DFT results

## gas-phase dissociation SeMe(vinyl)⁺ → SeMe + C2H3⁺
ωB97M-V//ωB97X-D3(BJ) results
remark: not checked against measurements
E_diss at 0 K: 3.51 eV

## ionization of the monoanion [TeOF(OH)4]⁻ to the dianion [TeO2F(OH)3]²⁻ and H⁺ in aqueous media
PBE0-D3(BJ)/SMD//B3LYP-D4 with 12 explicit outer waters results
remark: the same calculation in ωB97M-V/SMD missed its lab check; the method's mean absolute error on like measurements is 2.2 log units
negative base-10 logarithm of the acid dissociation constant at 25 °C: 7.4

## wurtzite-type Al0.83Sc0.17N with lutetium substituted on 2.08% of the cation sites, zero external stress, random alloy modelled by one Al39Sc8LuN48 SQS
DFT-HSE06 results
remark: the same calculation in r2SCAN+rVV10 missed its lab check
electromechanical coupling coefficient k_t²: 12.6 %

## Si-terminated C49-TiSi2(021) slab (cell edges a < c < b) with adsorbed SiI2
RPBE//rev-vdW-DF2 results
remark: the same calculation in rev-vdW-DF2 missed its lab check; an adsorbate has partly split; some starts fell apart, so it may be short-lived
surface binding energy of the adsorbate, E_b (negative if bound): -1.30 eV
reaction energy to form it from the gases HI, SiH4 and H2: -1.33 eV

## cubic Mo in Im-3m, cubic, unsupported (100) film with a thickness of 0.63 nm, made, slab of 4 atomic layers, ordered H adlayer (10.1 atoms/nm²) on the top surface, 300 K, transport along [001], projected onto atomic spheres
DFT-r2SCAN results
ballistic conductance fraction on the H adatoms: 0.5 %
fraction of the ballistic conductance carried by layer 1 from the top: 26.8 %
fraction of the ballistic conductance carried by layer 2 from the top: 17.8 %
fraction of the ballistic conductance carried by layer 3 from the top: 14.4 %
fraction of the ballistic conductance carried by layer 4 from the top: 40.5 %

## β-Ga2O3, H in an interstitial position complexed with C at the O position, charge -1, on the O site with 3 Ga at 1.84 to 1.94 Å, atom: C with 1 H at 1.08 Å and 3 Ga at 1.88 to 1.95 Å, part of the defect
r²SCAN ΔSCF results
remark: such values missed their lab check; less sure, as charge may have moved towards the hole
C 1s core-level binding energy shift relative to interstitial C in charge state +4: -10.89 eV
final-state relaxation contribution to the C 1s BE shift (reference: C interstitial at charge +4): -0.95 eV

## cluster of 5 Ta atoms on W(110), unreacted adsorbed state
DFT-PBEsol results
remark: the same calculation in r2SCAN+rVV10 missed its lab check
energy of the heaped or upright form less the flat-lying form: 1.65 eV

## NMe3 adsorbed on TiN(111), with a full layer of NH in the places of the next N, undissociated, 1.08 molecules/nm²
rev-vdW-DF2 results
remark: not checked against measurements; an idealized termination
adsorption energy, negative when adsorption is favourable: -0.42 eV

## amorphous In-Ga-O with In:Ga = 1:2, O atom (bonded to 1 In and 2 Ga; 3.63 Å from the defect) at interstitial H (charge +1; as a hydroxyl; nearest metals Ga at 2.4 Å, In at 2.5 Å, Ga at 2.6 Å, In at 2.7 Å and Ga at 2.8 Å)
DFT-r2SCAN results
remark: such values missed their lab check; a learned potential made the glass
NQCC C_Q for ¹⁷O: 5.37 MHz
quadrupolar asymmetry: 0.86

## antipolar orthorhombic (Pbca) HfO2 co-doped with 6.25 cat.% Sc and 6.25 cat.% Ta, zero external stress, random alloy modelled by one Hf28Sc2Ta2O64 SQS
DFT-r2SCAN results
remark: not checked against measurements
smallest pseudocubic lattice constant: 4.994 Å
length of the middle pseudocubic axis: 5.053 Å
largest pseudocubic lattice parameter: 5.219 Å

## reaction AlH2(Me-amd)* → AlH(Me-amd)* + H* on Al/Rh-terminated RhAl(110), Me-amd: N,N'-dimethylacetamidinate
harmonic transition-state theory on RPBE//rev-vdW-DF2 results
log10 of the reverse rate constant in s⁻¹ at 300 °C, per site at unit coverages: 12.6
log10 of the reactive uptake coefficient per gas-surface collision at T = 300 °C: 0.0

## BOC(CH3)(CHC(CH3)(O))_ad → acac_ad + B_ad on ruthenium (10-15), acac: acetylacetonate
harmonic transition-state theory on RPBE//rev-vdW-DF2 results
log10(k_f/s⁻¹) at 200 °C: 4.4
log10(k_f/s⁻¹) at 300 °C: 5.9
log10(k_f/s⁻¹) at 400 °C: 7.0
log10 of the reverse rate constant in s⁻¹ at 300 °C, per site at unit coverages: 5.5

## aluminum-doped HfO2 in the polar Pca2_1 phase, Al on 6.25% of cation sites with compensating V_O on 1.56% of O sites, (111) film, in-plane biaxial strain +1%, a single quasi-random Hf30Al2O63 configuration
DFT-r2SCAN results
remark: not checked against measurements
lattice constant a: 5.274 Å
b lattice parameter: 5.021 Å
unit-cell edge c: 5.055 Å

## methyl-functionalized amorphous SiO2 (model of SiOCH) with 2.8 Si-CH3/nm² and 1.4 OH/nm², (2,4-dimethylpentadienyl)(ethylcyclopentadienyl)ruthenium adsorbed on a full inhibitor layer of bis(dimethylamino)dimethylsilane (bound by SiMe2(NMe2)2 + H* → SiC4H12N* + C2H7N; 0.7 per nm²), at a gas pressure of 10 Pa, in a 1.45 nm² simulation cell
transition-state theory on rev-vdW-DF2//r²SCAN+rVV10 results
remark: not checked against measurements; one patch of a glass that a learned potential made; the slab may have a lower form; with estimated vibrations
log10 θ_mol,eq (fractional, non-reactive) at 250 °C: -9.5

## amorphous-phase InGaZnO4, In atom (neighbours O at 2.00, 2.13 and 2.15 Å; H at 1.73 Å; nearest metal Zn at 3.29 Å; 1.73 Å from the defect) at an O vacancy holding one H (charge -1; as H on metal; the missing O was bonded to 3 In and 1 Zn; nearest metals Zn at 1.5 Å, Zn at 1.7 Å, Zn at 1.8 Å, Zn at 2.4 Å and Zn at 3.2 Å)
HSE06 ΔSCF on r²SCAN geometries results
remark: not checked against measurements; a learned potential made the glass; metals trap two of the electrons, and in HSE06 such forms are almost never as stable as charge +1; includes a lasting rearrangement of the glass; without the cell's charged background, about 0.2 eV higher per unit of positive charge
In 3d chemical shift in binding energy, referenced to the average of all In sites in the defect-free film: -0.13 eV

## amorphous Ga-Zn-O with Ga:Zn = 5:1, Ga atom (bonded to 3 O and 1 H; to 4 O without the defect; 1.84 Å from the defect) at an O vacancy holding two H (charge +2; as one H on metal and a hydroxyl; the missing O was bonded to 3 Ga; nearest metals Ga at 1.8 Å, Ga at 1.9 Å, Ga at 2.2 Å, Ga at 3.4 Å and Ga at 3.7 Å)
HSE06 on r²SCAN geometries results
remark: such values missed their lab check; a learned potential made the glass
C_Q (e²qQ/h) of ⁷¹Ga: 49.2 MHz

## vacuum-separated HfO2 (100) slab containing 8 cation planes and constructed from the tetragonal structure (space group P42/nmc), uncapped and unpassivated, modeled in a 1×2 cell, hkl referred to a 3.6 × 3.6 × 5.2 Å unit cell
r²SCAN+rVV10 results
remark: not checked against measurements; it may have no barrier to the lower form; only metastable; the k-mesh can miss a band edge
ionisation potential referenced to the higher of the two faces' vacuum levels: 6.18 eV
ionization potential (IP) at the face with the lower vacuum level: 5.71 eV
electron affinity E_ea of the termination with the higher vacuum energy: 2.44 eV
depth of the conduction band minimum below the lower of the two surface vacuum levels: 1.97 eV
calculated band-gap energy (counting any surface states): 3.75 eV

## AuCu3-type Pd3Mg
DFT-r2SCAN results
a: 3.9314 Å

## extra Al atom in H-free amorphous silicon oxycarbide with 9% C, 0 charge state, average over supercells
DFT-r2SCAN results
remark: the glass is a bond-switching model
q_Bader(Al) at the starting point of migration: 2.07 e
initial-state total magnetic moment for migration: 1 Bohr magnetons
d_NN(Al) in the initial state of migration: 1.71 Å
distortion energy of the amorphous matrix in the initial state of migration: 8.55 eV

## isolated neutral Sc–Ta diatomic system, different orbitals for different spins, lowest state found
scalar-relativistic CCSD(T) results
remark: unlike r2SCAN's
number of excess majority-spin electrons at a distance of 1.3 Å: 2
number of excess majority-spin electrons at a distance of 1.4 Å: 2
number of excess majority-spin electrons at a distance of 1.5 Å: 2
number of excess majority-spin electrons at a distance of 1.6 Å: 2
number of excess majority-spin electrons at a distance of 2.2 Å: 6

## SiH⁺ + NSi2H6 + 2e⁻ channel in electron ionization of gas-phase SiH(NSi2H6)
B2GP-PLYP-D3(BJ)//ωB97X-D3(BJ) results
remark: not checked against measurements
thermodynamic threshold energy at 0 K: 12.56 eV

## gas-phase dissociative ionization e⁻ + GeH3(vinyl) → GeH2(vinyl) + H⁺ + 2 e⁻
r²SCAN-D4//ωB97X-D3(BJ) results
remark: not checked against measurements
thermodynamic threshold energy at 0 K: 16.97 eV

## surface-fluorinated monoclinic HfO2(-111) (F coverage: 18.3 atoms/nm²), reaction HfCl3* + F* → Hf vacancy + HfFCl3(g) at a top Hf atom (originally bonded to already come out onto the surface, 6.3 Å from its site, and has 6 F), 1.31 nm² supercell with the surface rebuilt
HSE06-D3(BJ)//r²SCAN+rVV10 results
remark: not checked against measurements; the surface has many rebuilt forms, and lower ones may exist; the surface is metastable, as it has a lower form
desorption energy (E_des) of the etch product: 2.59 eV

## hexagonal La2O3, Hf at the La position, most stable geometry for each charge state
DD-r²SCAN results
remark: not checked against measurements
E(+1/-1) - E_VBM: 5.41 eV
dε(+1/-1)/dP, referenced to the VBM: 0 meV/GPa
shift per unit pressure of the (+1/-1) trap depth measured from the conduction band edge, E_C − E_T: 3 meV/GPa

## rhombohedral Pd4Zr3 in R-3, rhombohedral, structure optimized with r2SCAN
r²SCAN + SOC + Boltzmann transport with a constant mean free path results
remark: the same calculation in r2SCAN missed its lab check
295 K Hall concentration (unsigned, from the mean Hall coefficient): 1.50 ×10²² cm⁻³
Hall-effect mobility at 295 K per nm of carrier mean free path: 1.95 cm2/V·s

## formation of the BI2⁺/F⁻ ion pair in electron collisions with free BFI2 molecules
ωB97M-V//ωB97X-D3(BJ) results
remark: not checked against measurements
thermodynamic threshold energy at 0 K: 10.41 eV

## 4H-SiC, silicon–carbon divacancy, on a hexagonal C lattice site and a quasi-cubic Si lattice site, total spin moment 0 μB in the -2 charge state and 1 μB in the -3 charge state
DD-r²SCAN results
E(-2/-3) - E_VBM: 3.16 eV
E_CBM - E(-2/-3): 0.34 eV

## Al(N(CH3)2)2F* decomposition to Al(N(CH3)2)F* and N(CH3)2* on the Al-terminated (110) surface of Al3Ti
optB88-vdW//rev-vdW-DF2 results
remark: the same calculation in rev-vdW-DF2 missed its lab check
barrier height from the adsorbed reactant to the transition state: 0.91 eV
apparent activation energy relative to the gas-phase reactant: -1.94 eV

## GaAs, Bi at the Ga position, with 1 × 10²⁰ cm⁻³ of charge-neutral defects
r²SCAN + T-matrix and Boltzmann transport results
remark: this method missed its lab check
κ_L (300 K, boundary MFP 20 nm): 5.38 W/m·K
κ_L (300 K, boundary MFP 100 nm): 9.54 W/m·K
κ_L (300 K, boundary MFP 1000 nm): 13.8 W/m·K

## reaction Ru(acac)3* → Ru(acac)2* + acac* on Al-terminated RuAl(100), acac: acetylacetonate
rev-vdW-DF2 results
remark: this method missed its lab check; the path may rise further; only an estimate, as no saddle converged
barrier height from the adsorbed reactant to the transition state: 0.54 eV
apparent activation energy relative to the gas-phase reactant: -2.95 eV

## aqueous half-reaction [MoOF(OH)3]⁻ + H2O + e⁻ ⇌ [MoF(OH)5]²⁻
ωB97M-V/SMD//B3LYP-D4 with no outer waters and a literature proton hydration energy results
remark: this method missed its lab check; the method's mean absolute error on like measurements is 0.49 V
standard potential E° vs. SHE: -1.29 V

## the aqueous cleavage of the Si-O bond of Si(CH3)2(OH)-OH (a cluster model of a low-k organosilicate) by HF2⁻, 3 further explicit waters, etchant at 1 mol/L, associative path
PBE0-D3(BJ)/SMD//B3LYP-D4 results
remark: this method missed its lab check
free energy of activation ΔG_act (25 °C, max. rise from reactants or any prior minimum): 70.3 kJ mol⁻¹
log₁₀(k_TST/s⁻¹) per bond (25 °C, [etchant] = 1 M): 0.5